Calculated properties

Task: estimate the r²SCAN result for Al4NiCo2Rh [No. 166] (remark: doubtful: it includes the strain energy of another functional's geometry).
Answer: E_f -0.74 eV per atom

Q: What does r2SCAN+SOC give for Au6La5Sr [No. 65] (remark: doubtful: it includes the strain energy of another functional's geometry)?
A: The E_f is -0.85 eV per atom.

Task: estimate the r2SCAN+D3(BJ)-ATM result for AcLi3AsP [No. 12].
Answer: E_f -1.16 eV per atom

Q: What does GGA-PBEsol give for In4CuLiAs2S4 [No. 31]?
A: The E_f is -0.52 eV per atom.

Task: estimate the r²SCAN result for SnAg2Te3 [No. 36].
Answer: E_f -0.15 eV per atom

Q: What does GGA-PBEsol give for PtRh4Ti5 [No. 123]?
A: The E_f is -0.77 eV per atom.

Q: What does GGA-PBEsol give for Pd3LaGe [No. 74]?
A: The E_f is -0.72 eV per atom.

Q: What does SCAN+rVV10 give for Bi2Cs4O5 [No. 8] (remark: doubtful: it includes the strain energy of another functional's geometry)?
A: The E_f is -1.45 eV per atom.

Task: estimate the GGA-PBEsol result for Si3Te4 [No. 12].
Answer: E_f 0.07 eV per atom

Task: estimate the LDA result for Al3Sc2Ge2 [No. 12].
Answer: E_f -0.56 eV per atom

Q: What does GGA-PBEsol give for In4TeS3 [Pm]?
A: The E_f is -0.43 eV per atom.

Task: estimate the rev-vdW-DF2 result for GaZn3Cu [No. 63] (remark: doubtful: it includes the strain energy of another functional's geometry).
Answer: E_f -0.01 eV per atom

Q: What does GGA-PBEsol give for La6ZnIn5 [Cmmm]?
A: The E_f is -0.48 eV per atom.

Q: What does r2SCAN+rVV10 give for CrRb2CsF6 [No. 225]?
A: The E_f is -3.10 eV per atom.

Q: What does HSE give for Au2PdTi [No. 59] (remark: doubtful: it includes the strain energy of another functional's geometry)?
A: The E_f is -0.49 eV per atom.

Q: What does GGA-PBEsol give for Cu2Ni5Ru [No. 71]?
A: The E_f is 0.09 eV per atom.

Task: estimate the LDA result for AlCuSc2 [No. 123].
Answer: E_f -0.39 eV per atom

Q: What does rSCAN give for SrAg2Te2 [I4/mmm] (remark: doubtful: it includes the strain energy of another functional's geometry)?
A: The E_f is -0.78 eV per atom.

Task: estimate the PBEsol+D3(BJ) result for AsS2 [P21] (remark: doubtful: it includes the strain energy of another functional's geometry).
Answer: E_f -0.16 eV per atom

Q: What does MACE-MPA-0 (machine-learned potential) give for PtCo3Rh [No. 160]?
A: The E_f is 0.06 eV per atom.

Q: What does r²SCAN give for Hf2ZrRu9C3 [P-3m1]?
A: The E_f is -0.42 eV per atom.

Task: estimate the PET-OMat-S (machine-learned potential) result for Nb3Te4 [No. 176].
Answer: E_f -0.48 eV per atom

Task: estimate the MACE-MPA-0 (machine-learned potential) result for Al2Cu2PtRu3 [No. 69].
Answer: E_f -0.28 eV per atom

Q: What does r²SCAN give for Li2WO4 [R-3]?
A: The E_f is -2.42 eV per atom.
As measured, it has a formation enthalpy of -1603 kJ/mol.

Task: estimate the r²SCAN result for Ru3CoZr4Si4 [No. 2].
Answer: E_f -0.88 eV per atom

Q: What does r2SCAN+rVV10 give for a 2D form of Bi2NiF8 [No. 12] (1 layer) (remark: not the ground state)?
A: The E_f is -2.37 eV per atom.

Q: What does MACE-MPA-0 (machine-learned potential) give for MgPb4S4Se [C2/m]?
A: The E_f is -0.68 eV per atom.

Task: estimate the PET-OMat-S (machine-learned potential) result for RuCuZn2 [Fm-3m].
Answer: E_f -0.02 eV per atom

Task: estimate the PET-OMat-S (machine-learned potential) result for Ga6PAs5 [No. 5].
Answer: E_f -0.34 eV per atom

Q: What does HSE give for TiAs [P213] (remark: doubtful: it includes the strain energy of another functional's geometry)?
A: The E_f is -0.96 eV per atom.
Measurements on TiAs (P63/mmc) find a formation enthalpy of -35.8 kcal/mol (298 K).

Task: estimate the BEEF-vdW result for Cu2Ni3Ru [No. 156] (remark: doubtful: it includes the strain energy of another functional's geometry).
Answer: E_f 0.13 eV per atom

Task: estimate the PET-OMat-S (machine-learned potential) result for Ti2GeN [No. 166].
Answer: E_f -1.16 eV per atom